Computed values

amorphous phase of In-Ga-Zn-O with 1:3:2 cation stoichiometry, Zn atom (bonded to 4 O at 1.87 to 2.06 Å), sample 3, generated by quenching, no defect introduced; LAK on r2SCAN geometries (remark: such values missed their lab check; a learned potential made the glass); nuclear quadrupole coupling constant C_Q of ⁶⁷Zn: 27.1 MHz
F_O defect in amorphous InGaZnO$_{4}$ with a low mass density of 4.75 g cm⁻³; HISS (remark: a learned potential made the glass; not checked against measurements; some of its traps are shallow in r2SCAN, and may ionise in a larger cell); site-to-site standard deviation of the +1/-1 thermodynamic transition level: 0.27 eV
Si(nPr)(OMe)3 adsorbed on bare RuO2(110), coverage 0.85 per nm², intact; r2SCAN+rVV10 (remark: the slab's magnetism is unchecked; the slab's magnetism is probably much exaggerated); E$_{def}$(surface): 0.13 eV; adsorbate distortion energy: 0.31 eV; interaction energy between the distorted adsorbate and distorted surface: -3.32 eV; nonlocal correlation contribution to the adsorption energy (dispersion): -0.85 eV
polar Pca2₁ orthorhombic HfO$_{2}$, biaxial strain -3% in the (001) film plane, domain-wall-free switching through Pbcm with oxygen anions penetrating the cation planes; HSE06 on r2SCAN+rVV10 geometries (remark: not checked against measurements); activation barrier for ferroelectric switching: 175.1 meV per formula unit
layered hexagonal (held flat) Al0.75Sc0.25N with Hf on 6.25% of the cation sites and compensating vacancies on 2.08% of the cation sites, stress-free, one quasi-random Al32Sc12Hf3N48 cell; HSE06 on r2SCAN+rVV10 geometries (remark: not checked against measurements); total energy difference with respect to the wurtzite phase: 79.4 meV per formula unit
clean copper (100) surface, ordered monolayer of the alkyne C6H10 (R-C≡CH → RCC* + ½ H2, R = butyl), molecules packed at 4.51 per nm², 2 to a cell; optB88-vdW on rev-vdW-DF2 geometries (remark: not checked against measurements; noisy by about 0.05 eV); work function of the bare surface: 4.83 eV
a-SiO$_{2}$ surface at a coverage of 4.1 OH/nm², band of the O-H stretch of OH bonded to Si (one mode per cell) at the reacting site before the step O-H* + O-MoCl4* → (O)2MoCl3* + HCl (earlier: MoCl5 binds at O-H and loses Cl as HCl), simulation cell of 1.5 nm²; r2SCAN+rVV10 (remark: not checked against measurements; one small patch, and a learned potential made the glass); infrared intensity per cell for polarization perpendicular to the surface: 63 km/mol
Ru(0001)/amorphous SiO$_{2}$/Ru(0001) with an excess of 1.1 O atoms nm⁻², Ru atom (bonded to 12 Ru at 2.63 to 2.72 Å; 4.2 Å into the electrode from the electrode's outer plane) in a stack; r2SCAN ΔSCF (remark: atoms' shifts narrowly missed their lab check; one small model of the interface); ΔBE (Ru 3d, Fermi-referenced solid minus vacuum-referenced RuO$_{4}$ gas): -15.11 eV; XPS binding-energy shift of Ru 3d referenced to the average line in the electrode's interior: 0.01 eV